- Me-amd adsorbed on Sc/Si-terminated ScSi(010) (axes c < a < b), Me-amd: N,N'-dimethylacetamidinate: rev-vdW-DF2 (remark: the program warned about an electronic state) minimum bond length from adsorbed-species nitrogen to surface scandium 2.17 angstrom, longest C-N bond length in the adsorbate 1.46 angstrom, intra-adsorbate C–C bond length 1.51 angstrom
- second activated complex formed when an aqueous HF2⁻ ion cleaves the scandium–oxygen bond of the Sc2O3 model compound Sc(OH)2(H2O)-OSc(OH)2(H2O), 3 further explicit waters, etchant at 1 mol/L, a path on which the metal first binds the new group; at this point: Sc-F forms: B3LYP-D4/C-PCM Sc-O bond distance (bond to the leaving group) 2.147 angstrom, unsigned wavenumber of the imaginary mode 98 1/cm, length of the forming Sc–F bond 3.103 angstrom, bond angle between the attacking and departing groups 83 degrees
- clean (10-10)-oriented AlN surface, reaction N2H4(g) → N2H3* + H* (dissociative adsorption; N2H3 goes to the Al atom and H to the N atom) at two bonded surface atoms (bare Al and bare N), 1.23 nm² cell: transition-state theory on ωB97M-V//r2SCAN+rVV10 (remark: r2SCAN+rVV10 missed its lab check on barriers) log10[k(1100 °C)/s⁻¹], starting from the adsorbed state 11.4, log10[k(1350 °C)/s⁻¹], starting from the adsorbed state 11.7, log10[k(1600 °C)/s⁻¹], starting from the adsorbed state 11.9
- O interstitial in amorphous In-Ga-Zn-O (In:Ga:Zn = 1:3:2), at a site where it rests at charge 0 as a peroxide ion, with O bonded to Ga at 1.96 Å, Zn at 2.13 Å, and O bonded to Ga at 1.94 Å, Ga at 2.19 Å: HSE06 (remark: a learned potential made the glass; not checked against measurements, and a related check on crystals missed; the RPA puts such levels lower in energy; one site in one model) transition level (0/2−) below E_c 1.06 eV
- gaseous ZnMe2(thf), name: dimethyl(tetrahydrofuran)zinc: binary-encounter-Bethe (BEB) theory on Hartree-Fock orbitals with an ωB97M-V threshold (remark: not checked against measurements) maximum total electron ionization cross section σ_max 20.0 Å², electron ionization (EI) cross-section peak energy 80 eV
- reaction AlH(Me-amd)* → Al(Me-amd)* + H* on Ir(111), Me-amd: N,N'-dimethylacetamidinate: RPBE//rev-vdW-DF2 (remark: a bond is so stretched that an adsorbate may be little more than its pieces) activation barrier relative to the adsorbed reactant 0.18 eV
- 4H-SiC(0001) surface with each topmost Si atom capped by one H atom, adsorbed product of the step Si-H* + SiMe3(NMe2) → Si-SiMe3* + HNMe2, coverage 1.02 per nm²: r2SCAN on r2SCAN+rVV10 geometries (remark: the product may have lower forms) vacuum level with the adsorbate relative to that of the adsorbate-free surface -0.35 eV
- a-SiCN:H (21 at.% H, Si46N32C26H28), reaction Si-C + HF → Si-F + H-C of one molecule with one Si-C bond, at one 1.91 Å bond picked as typical, with the attacked Si bonded to 2 N and 2 C, and the leaving C to 1 H and 3 Si at angles of 97°, 112° and 127° to the bond: PBE0-D3(BJ) on r2SCAN+rVV10 geometries (remark: not checked against measurements; the glass is a bond-switching model; this glass's gap and easiest reactions may be those of defects) reactant complex energy with respect to the isolated molecule and the empty glass -0.55 eV
- thermal ALD cycle WBr5 → purge → SiH4 → purge for WSi2 on Si-terminated WSi2(112) of the tetragonal phase, doses: 10 Pa for 2 s then 100 Pa for 10 s, with 5 s purges: a mean-field microkinetic model on optB88-vdW//rev-vdW-DF2 (worse than guessing on published processes) (remark: this model missed its lab check; growth from the precursor alone may be false; some by-products' volatility is assumed; saturation is unsure, as dense layers rebuild the surface; self-limited growth; the amount may depend on the film's assumed reach) net Si atom uptake per ALD cycle at 300 °C 3.5 atoms/nm², net W atom uptake per ALD cycle at 300 °C 1.7 atoms/nm²
- amorphous In-Ga-Zn-O (In:Ga:Zn = 1:3:6), O atom (bonded to 2 In, 1 Ga and 1 Zn; 2.62 Å from the defect) at interstitial H (charge -1; as a hydroxyl; nearest metals Zn at 2.4 Å, Zn at 2.7 Å, In at 2.7 Å, In at 2.7 Å and In at 2.8 Å): r2SCAN (remark: not checked against measurements; a learned potential made the glass; metals trap two of the electrons, and in HSE06 such forms are almost never as stable as charge +1; includes a lasting rearrangement of the glass; without the cell's charged background, about 0.2 eV higher per unit of positive charge; with the core hole its sign may differ) initial-state ΔBE(O 1s) vs. the O mean in the defect-free film -0.14 eV, change in the atom's initial-state O 1s binding energy on introducing the defect -0.04 eV
- adsorbate-free W(110), Ru atom (bonded to 7 C, and to W of the surface) of intact adsorbed tricarbonyl(2,3-dimethylbutadiene)ruthenium, coverage 0.88 per nm²: PBEsol ΔSCF on r2SCAN+rVV10 geometries (remark: not checked against measurements; at best metastable, as a reacted form is lower; less sure for a transition metal in a compound) core-level Ru 3d5/2 binding-energy shift (relative to Ru bonded to 7 C in gaseous Ru(dmbd)(CO)3, after adding the adsorbate-free surface's work function) -1.65 eV
- thermal ALD of IrSi on Si-terminated IrSi(011) (axes b < a < c) from IrH(PF3)4, then Si2H6, doses: 10 Pa for 2 s then 100 Pa for 10 s, with 5 s purges: a mean-field microkinetic model on optB88-vdW//rev-vdW-DF2 (worse than guessing on published processes) (remark: this model missed its lab check; growth from the precursor alone may be false; saturation is unsure, as dense layers rebuild the surface; no growth of IrSi, with solid SiP favoured; that may be false, as this functional puts deposition too far uphill; not yet steady) net Ir atom uptake per ALD cycle at 100 °C 0.00 atoms/nm², net Si atom uptake per ALD cycle at 100 °C 0.00 atoms/nm², net Ir atom uptake per ALD cycle at 300 °C 0.021 atoms/nm², net Si atom uptake per ALD cycle at 300 °C 0.035 atoms/nm²
- gaseous ScCl2(OMe), name: dichloro(methoxo)scandium: binary-encounter-Bethe (BEB) theory on Hartree-Fock orbitals with an ωB97M-V threshold (remark: not checked against measurements; Hartree-Fock's electronic state may differ from DFT's) electron-impact ionization rate constant (Maxwellian EEDF, T_e = 2 eV) 2.2e-16 m³/s, electron-impact ionization rate constant (Maxwellian EEDF, T_e = 3 eV) 2.2e-15 m³/s, electron-impact ionization rate constant (Maxwellian EEDF, T_e = 5 eV) 1.6e-14 m³/s, electron-impact ionization rate constant (Maxwellian EEDF, T_e = 10 eV) 9.1e-14 m³/s
- O interstitial in amorphous In-Ga-Zn-O (In:Ga:Zn = 4:2:3), at a site where it rests at charge 0 as a peroxide ion, with O bonded to In at 2.11 Å, In at 2.29 Å, and O bonded to In at 2.17 Å, In at 2.21 Å, Fermi level at the conduction band minimum, against ½O2: r2SCAN (remark: a learned potential made the glass; not checked against measurements, and a related check on crystals missed; one site in one model) E_form, charge state 0 0.80 eV, E_form, charge state -2 0.07 eV
- the gas-phase reaction Y(NiPr2)3 → YH(NiPr2)2 + iPrN=CMe2: PBE0-D3(BJ) (remark: not checked against measurements; the saddle lies below the separated products) Δ‡H at 298 K (one step) 96.5 kJ/mol, entropy of activation at 298 K and 1 bar (one step) -10 J/(mol K)
- ZrO2 in space group Pca2₁ (No. 29), (001) film at +1% biaxial strain, single domain, axis 1 the long one and 3 along the polarization as counted from fluorite: r2SCAN+rVV10 (remark: not checked against measurements) d33,f (clamped film, out-of-plane) -5.51 pm/V